{"formula": "HfNb3O8", "sg": "Pmmm", "case": "+1.6% biaxial strain in the (001) plane", "xc": "MACE-MPA-0 (machine-learned potential)", "total energy per atom referenced to zero strain [meV/atom]": 7.800, "average in-plane stress (σxx + σyy)/2 (tensile > 0) [GPa]": 6.114}
{"formula": "CaFe₂PAs", "sg": "I4mm, tetragonal", "case": "[100] axis strained uniaxially by -1%", "xc": "MACE-MPA-0 (machine-learned potential)", "total energy per atom referenced to zero strain [meV/atom]": 0.845, "stress along the uniaxial loading direction (positive for tension) [GPa]": -1.746}
{"formula": "WMoAl₁₀", "sg": "P312, trigonal", "case": "(0001) plane strained biaxially by -2%", "xc": "EAM (force field)", "total energy per atom referenced to zero strain [meV/atom]": 6.533, "average in-plane stress (σxx + σyy)/2 (tensile > 0) [GPa]": -3.281}
{"formula": "RuCo2Ni2Si10", "sg": "R3m", "case": "+3.6% biaxial strain in the (0001) plane", "xc": "PET-OMat-S (machine-learned potential)", "total energy per atom referenced to zero strain [meV/atom]": 21.77, "average in-plane stress (σxx + σyy)/2 (tensile > 0) [GPa]": 7.344}
{"formula": "anatase-type ZrO₂", "case": "[001] axis strained uniaxially by +3%", "xc": "WC", "total energy per atom referenced to zero strain [meV/atom]": 5.002, "stress along the uniaxial loading direction (positive for tension) [GPa]": 3.766}
{"formula": "BaSrTi₂O₆", "sg": "R3m, rhombohedral", "case": "(0001) plane strained biaxially by -2%", "xc": "PET-OMAD-S (machine-learned potential)", "total energy per atom referenced to zero strain [meV/atom]": 11.01, "average in-plane stress (σxx + σyy)/2 (tensile > 0) [GPa]": -7.407}
{"formula": "Ga₄Al₂N₃P₃", "sg": "P3m1, trigonal", "case": "+2% equibiaxial strain in (0001), other strain components zero", "xc": "DFT-PBEsol", "total energy per atom referenced to zero strain [meV/atom]": 9.553, "average in-plane stress (σxx + σyy)/2 (tensile > 0) [GPa]": 4.963}
{"formula": "InGa₄P₃As₂", "sg": "R3m, rhombohedral", "case": "+2% equibiaxial strain in (101̄0), other strain components zero", "xc": "GFN1-xTB (tight binding)", "total energy per atom referenced to zero strain [meV/atom]": 8.808, "average in-plane stress (σxx + σyy)/2 (tensile > 0) [GPa]": 2.867}
{"formula": "Al₄SbP₃", "sg": "P4̄3m, cubic", "case": "[001] axis strained uniaxially by -1%", "xc": "MACE-MPA-0+D3(BJ) (machine-learned potential)", "total energy per atom referenced to zero strain [meV/atom]": 0.448, "stress along the uniaxial loading direction (positive for tension) [GPa]": -0.639}
{"formula": "α-Si₃N₄", "case": "[11̄00] axis strained uniaxially by -3%", "xc": "DFT-r2SCAN", "total energy per atom referenced to zero strain [meV/atom]": 10.78, "stress along the uniaxial loading direction (positive for tension) [GPa]": -10.79}
{"formula": "B1 NbC", "case": "(001) plane strained biaxially by +0.8%", "xc": "MEAM (force field)", "total energy per atom referenced to zero strain [meV/atom]": 2.677, "average in-plane stress (σxx + σyy)/2 (tensile > 0) [GPa]": 4.446}
{"formula": "Ga₃Al₃As₅Sb", "sg": "P3m1, trigonal", "case": "(0001) plane strained biaxially by -1%", "xc": "DFT-r2SCAN", "total energy per atom referenced to zero strain [meV/atom]": 2.462, "average in-plane stress (σxx + σyy)/2 (tensile > 0) [GPa]": -1.684}
{"formula": "Sn4Se3S", "sg": "Pm-3m", "case": "+3.6% biaxial strain in the (111) plane, other dimensions held", "xc": "DFT-PBE", "remark": "doubtful", "total energy per atom referenced to zero strain [meV/atom]": 22.52}
{"formula": "MgPbSSe", "sg": "R3m, rhombohedral", "case": "-2.4% equibiaxial strain in (112̄0), other strain components zero", "xc": "PET-OMAD-S (machine-learned potential)", "total energy per atom referenced to zero strain [meV/atom]": 12.21, "average in-plane stress (σxx + σyy)/2 (tensile > 0) [GPa]": -3.788}
{"formula": "SnSi3O8", "sg": "Cmmm", "case": "-2.4% uniaxial strain along [001], other dimensions held", "xc": "PET-OMat-S (machine-learned potential)", "total energy per atom referenced to zero strain [meV/atom]": 10.02, "stress along the uniaxial loading direction (positive for tension) [GPa]": -15.14}
{"formula": "Cd3Hg2S2Te3", "sg": "Cm", "case": "+3% biaxial strain in the (001) plane", "xc": "Stillinger-Weber (force field)", "total energy per atom referenced to zero strain [meV/atom]": 11.59, "average in-plane stress (σxx + σyy)/2 (tensile > 0) [GPa]": 2.025}
{"formula": "PdNi₇", "sg": "Pmmm, orthorhombic", "case": "(001) plane strained biaxially by +0.75%", "xc": "MEAM (force field)", "total energy per atom referenced to zero strain [meV/atom]": 1.273, "average in-plane stress (σxx + σyy)/2 (tensile > 0) [GPa]": 2.362}
{"formula": "GeSi3", "sg": "P2/m", "case": "-0.8% biaxial strain in the (100) plane", "xc": "DFT-PBEsol", "total energy per atom referenced to zero strain [meV/atom]": 1.621, "average in-plane stress (σxx + σyy)/2 (tensile > 0) [GPa]": -1.638}
{"formula": "Cd₂ZnS₃", "sg": "I4̄m2, tetragonal", "case": "(001) plane strained biaxially by +1.5%", "xc": "PET-OMat-S (machine-learned potential)", "total energy per atom referenced to zero strain [meV/atom]": 1.944, "average in-plane stress (σxx + σyy)/2 (tensile > 0) [GPa]": 0.836}
{"formula": "RuCo2NiSi8", "sg": "R3m", "case": "+2% biaxial strain in the (10-10) plane", "xc": "PET-OMat-S (machine-learned potential)", "total energy per atom referenced to zero strain [meV/atom]": 6.154, "average in-plane stress (σxx + σyy)/2 (tensile > 0) [GPa]": 3.640}
{"formula": "CoNi₄Si₁₀", "sg": "I4/mmm, tetragonal", "case": "[100] axis strained uniaxially by -1%", "xc": "GFN1-xTB (tight binding)", "total energy per atom referenced to zero strain [meV/atom]": 0.452, "stress along the uniaxial loading direction (positive for tension) [GPa]": -0.675}
{"formula": "NiCr2O4", "sg": "Fd-3m", "case": "+3% biaxial strain in the (001) plane", "xc": "rigid-ion Morse (force field)", "total energy per atom referenced to zero strain [meV/atom]": 12.79, "average in-plane stress (σxx + σyy)/2 (tensile > 0) [GPa]": 6.321}
{"formula": "WTi₃C₄", "sg": "R3̄m, rhombohedral", "case": "(101̄0) plane strained biaxially by +0.8%", "xc": "PET-OMAD-S (machine-learned potential)", "total energy per atom referenced to zero strain [meV/atom]": 2.049, "average in-plane stress (σxx + σyy)/2 (tensile > 0) [GPa]": 4.095}
{"formula": "Zn₂SSe", "sg": "P3m1, trigonal", "case": "[0001] axis strained by -2.25%, remaining dimensions unchanged", "xc": "DFT-PBEsol", "total energy per atom referenced to zero strain [meV/atom]": 4.860, "stress along the uniaxial loading direction (positive for tension) [GPa]": -3.189}